KBa₂AcO₄ in P2/m, No. 10; r²SCAN shifted to the HSE06 gap; refractive index extrapolated to infinite wavelength: 1.90; optical permittivity ε_opt: 3.60; refractive index n (λ = 589 nm): 1.94; birefringence in the long-wavelength limit: 0.042; optical birefringence at 589 nm: 0.049; Abbe value: 28
Al5O3N3 in Pmm2; r²SCAN shifted to the HSE06 gap; refractive index extrapolated to infinite wavelength: 1.79; optical permittivity ε_opt: 3.21; refractive index n (λ = 589 nm): 1.82; birefringence in the long-wavelength limit: 0.014; optical birefringence at 589 nm: 0.015; Abbe value: 49
C₁₄H₁₉NO₄S in P2₁, No. 4; r²SCAN+rVV10 shifted to the HSE06 gap; refractive index extrapolated to infinite wavelength: 1.70; optical permittivity ε_opt: 2.88; refractive index n (λ = 589 nm): 1.72; birefringence in the long-wavelength limit: 0.102; optical birefringence at 589 nm: 0.108; Abbe value: 36
Mn₂InTaO₆ in R3, No. 146; r²SCAN+U shifted to the HSE06 gap; refractive index extrapolated to infinite wavelength: 2.06; optical permittivity ε_opt: 4.26; refractive index n (λ = 589 nm): 2.12; birefringence in the long-wavelength limit: 0.045; optical birefringence at 589 nm: 0.050; Abbe value: 27
BaLaCuSe₃ in Pnma, No. 62; r²SCAN+rVV10 shifted to the HSE06 gap; refractive index extrapolated to infinite wavelength: 2.66; optical permittivity ε_opt: 7.09; refractive index n (λ = 589 nm): 2.97; birefringence in the long-wavelength limit: 0.024; optical birefringence at 589 nm: 0.102; direct absorption edge (α = 1 μm⁻¹): 1.94 eV
Li₂CdMoF₈ in C2/m, No. 12; r²SCAN+U shifted to the HSE06 gap; refractive index extrapolated to infinite wavelength: 1.57; optical permittivity ε_opt: 2.46; refractive index n (λ = 589 nm): 1.59; birefringence in the long-wavelength limit: 0.091; optical birefringence at 589 nm: 0.102; direct absorption edge (α = 1 μm⁻¹): 4.87 eV
elpasolite K₂NaLuF₆; r²SCAN shifted to the HSE06 gap; refractive index extrapolated to infinite wavelength: 1.40; optical permittivity ε_opt: 1.96; refractive index n (λ = 589 nm): 1.41; Abbe value: 110; direct absorption edge (α = 1 μm⁻¹): 8.53 eV; theoretical optical absorption onset relative to Eg: 0.13 eV
C5H6N4O3 in P21/c; r²SCAN+rVV10 shifted to the HSE06 gap; refractive index extrapolated to infinite wavelength: 1.81; optical permittivity ε_opt: 3.27; refractive index n (λ = 589 nm): 1.86; birefringence in the long-wavelength limit: 0.148; optical birefringence at 589 nm: 0.170; Abbe value: 18
BaSrNI in R-3m; r²SCAN+rVV10 shifted to the HSE06 gap; refractive index extrapolated to infinite wavelength: 2.27; optical permittivity ε_opt: 5.15; refractive index n (λ = 589 nm): 2.44; birefringence in the long-wavelength limit: 0.032; optical birefringence at 589 nm: 0.036; direct absorption edge (α = 1 μm⁻¹): 2.55 eV
FeSeS in Pmn2₁, No. 31; r²SCAN shifted to the HSE06 gap; refractive index extrapolated to infinite wavelength: 3.70; optical permittivity ε_opt: 13.7; refractive index n (λ = 589 nm): 4.48; birefringence in the long-wavelength limit: 0.396; optical birefringence at 589 nm: 0.662; direct absorption edge (α = 1 μm⁻¹): 2.30 eV
PTO (PbTiO₃) in R-3, No. 148; r²SCAN shifted to the HSE06 gap; refractive index extrapolated to infinite wavelength: 2.19; optical permittivity ε_opt: 4.80; refractive index n (λ = 589 nm): 2.28; birefringence in the long-wavelength limit: 0.074; optical birefringence at 589 nm: 0.080; Abbe value: 18 [measured: PbTiO3 (P4mm): refractive index 2.668 (ceramic, at 633 nm), electronic permittivity 6.25]
beta1-potassium hexafluorouranate(IV); r²SCAN+U shifted to the HSE06 gap; refractive index extrapolated to infinite wavelength: 1.53; optical permittivity ε_opt: 2.35; refractive index n (λ = 589 nm): 1.54; birefringence in the long-wavelength limit: 0.013; optical birefringence at 589 nm: 0.014; Abbe value: 70 [measured: K2UF6 (phase not stated): refractive index 1.484 (at 589 nm, middle principal value)]
AlNbVO₆ in P4₂nm, No. 102; r²SCAN+U shifted to the HSE06 gap; refractive index extrapolated to infinite wavelength: 2.28; optical permittivity ε_opt: 5.20; refractive index n (λ = 589 nm): 2.37; birefringence in the long-wavelength limit: 0.056; optical birefringence at 589 nm: 0.052; Abbe value: 18
Rb3HgCl5 in I4/mcm; r²SCAN+rVV10 shifted to the HSE06 gap; refractive index extrapolated to infinite wavelength: 1.69; optical permittivity ε_opt: 2.86; refractive index n (λ = 589 nm): 1.72; birefringence in the long-wavelength limit: 0.019; optical birefringence at 589 nm: 0.021; Abbe value: 31
TlInAl₂Cl₈ in R-3, No. 148; r²SCAN shifted to the HSE06 gap with spin–orbit coupling; refractive index extrapolated to infinite wavelength: 1.80; optical permittivity ε_opt: 3.25; refractive index n (λ = 589 nm): 1.84; birefringence in the long-wavelength limit: 0.013; optical birefringence at 589 nm: 0.015; Abbe value: 28
(NH₄)₂CdNi(SCN)₆ in P2₁/c, No. 14; r²SCAN+rVV10 shifted to the HSE06 gap; refractive index extrapolated to infinite wavelength: 1.86; optical permittivity ε_opt: 3.46; refractive index n (λ = 589 nm): 1.90; birefringence in the long-wavelength limit: 0.158; optical birefringence at 589 nm: 0.171; Abbe value: 28
HfNBr in Pmmn; r²SCAN+rVV10 shifted to the HSE06 gap; refractive index extrapolated to infinite wavelength: 2.24; optical permittivity ε_opt: 5.00; refractive index n (λ = 589 nm): 2.32; birefringence in the long-wavelength limit: 0.251; optical birefringence at 589 nm: 0.306; Abbe value: 19
RbCrF₆ in R-3, No. 148; r²SCAN+U shifted to the HSE06 gap; refractive index extrapolated to infinite wavelength: 1.67; optical permittivity ε_opt: 2.79; refractive index n (λ = 589 nm): 1.72; birefringence in the long-wavelength limit: 0.008; optical birefringence at 589 nm: 0.010; Abbe value: 18
C₅H₅CuIN₃O in C2/c, No. 15; r²SCAN+rVV10 shifted to the HSE06 gap; refractive index extrapolated to infinite wavelength: 1.98; optical permittivity ε_opt: 3.91; refractive index n (λ = 589 nm): 2.11; birefringence in the long-wavelength limit: 0.257; optical birefringence at 589 nm: 0.467; direct absorption edge (α = 1 μm⁻¹): 1.60 eV
Ca₆ZrO₈ in Fm-3m, No. 225; r²SCAN shifted to the HSE06 gap; refractive index extrapolated to infinite wavelength: 1.81; optical permittivity ε_opt: 3.29; refractive index n (λ = 589 nm): 1.84; Abbe value: 43; direct absorption edge (α = 1 μm⁻¹): 6.03 eV; theoretical optical absorption onset relative to Eg: 0.27 eV
CsLiSnO₃ in P2₁/m, No. 11; r²SCAN shifted to the HSE06 gap; refractive index extrapolated to infinite wavelength: 1.81; optical permittivity ε_opt: 3.27; refractive index n (λ = 589 nm): 1.84; birefringence in the long-wavelength limit: 0.066; optical birefringence at 589 nm: 0.068; Abbe value: 36
MgCo5(P2O7)4 in P-1; r²SCAN+U shifted to the HSE06 gap; refractive index extrapolated to infinite wavelength: 1.80; optical permittivity ε_opt: 3.23; refractive index n (λ = 589 nm): 2.00; birefringence in the long-wavelength limit: 0.131; optical birefringence at 589 nm: 0.361; direct absorption edge (α = 1 μm⁻¹): 1.48 eV
K5LiBr6 in C2/m; r²SCAN+rVV10 shifted to the HSE06 gap; refractive index extrapolated to infinite wavelength: 1.64; optical permittivity ε_opt: 2.69; refractive index n (λ = 589 nm): 1.66; birefringence in the long-wavelength limit: 0.000; optical birefringence at 589 nm: 0.000; Abbe value: 38
RbZn2MnCl8 in P-1; r²SCAN+U+rVV10 shifted to the HSE06 gap; refractive index extrapolated to infinite wavelength: 2.05; optical permittivity ε_opt: 4.21; refractive index n (λ = 589 nm): 1.94; birefringence in the long-wavelength limit: 0.327; optical birefringence at 589 nm: 0.451; direct absorption edge (α = 1 μm⁻¹): 1.28 eV
Sr₂ScO₃I in P4/nmm, No. 129; r²SCAN+rVV10 shifted to the HSE06 gap; refractive index extrapolated to infinite wavelength: 1.96; optical permittivity ε_opt: 3.86; refractive index n (λ = 589 nm): 2.01; birefringence in the long-wavelength limit: 0.024; optical birefringence at 589 nm: 0.027; Abbe value: 32
C₆H₄B₂O₄ in Pbca, No. 61; r²SCAN+rVV10 shifted to the HSE06 gap; refractive index extrapolated to infinite wavelength: 1.76; optical permittivity ε_opt: 3.09; refractive index n (λ = 589 nm): 1.80; birefringence in the long-wavelength limit: 0.124; optical birefringence at 589 nm: 0.142; Abbe value: 23
CaAcPTe in R3m, No. 160; r²SCAN+rVV10 shifted to the HSE06 gap; refractive index extrapolated to infinite wavelength: 2.76; optical permittivity ε_opt: 7.63; refractive index n (λ = 589 nm): 3.39; birefringence in the long-wavelength limit: 0.043; optical birefringence at 589 nm: 0.154; direct absorption edge (α = 1 μm⁻¹): 2.14 eV
CsRbHfF₆ in P-31c, No. 163; r²SCAN shifted to the HSE06 gap; refractive index extrapolated to infinite wavelength: 1.41; optical permittivity ε_opt: 1.98; refractive index n (λ = 589 nm): 1.41; birefringence in the long-wavelength limit: 0.011; optical birefringence at 589 nm: 0.012; Abbe value: 88
CoP₄O₁₂ in P2₁, No. 4; r²SCAN+U shifted to the HSE06 gap; refractive index extrapolated to infinite wavelength: 1.96; optical permittivity ε_opt: 3.84; refractive index n (λ = 589 nm): 1.55; birefringence in the long-wavelength limit: 0.602; optical birefringence at 589 nm: 0.845; direct absorption edge (α = 1 μm⁻¹): 1.40 eV
InZr₂(PO₄)₃ in R-3c, No. 167; r²SCAN shifted to the HSE06 gap; refractive index extrapolated to infinite wavelength: 1.77; optical permittivity ε_opt: 3.13; refractive index n (λ = 589 nm): 1.80; birefringence in the long-wavelength limit: 0.031; optical birefringence at 589 nm: 0.031; Abbe value: 33
C₇H₁₉Cl₂N₃OPtS in Cc, No. 9; r²SCAN+rVV10 shifted to the HSE06 gap; refractive index extrapolated to infinite wavelength: 1.69; optical permittivity ε_opt: 2.86; refractive index n (λ = 589 nm): 1.72; birefringence in the long-wavelength limit: 0.095; optical birefringence at 589 nm: 0.108; Abbe value: 32
C10H20N2O2 in P-1; r²SCAN+rVV10 shifted to the HSE06 gap; refractive index extrapolated to infinite wavelength: 1.58; optical permittivity ε_opt: 2.51; refractive index n (λ = 589 nm): 1.60; birefringence in the long-wavelength limit: 0.124; optical birefringence at 589 nm: 0.132; Abbe value: 55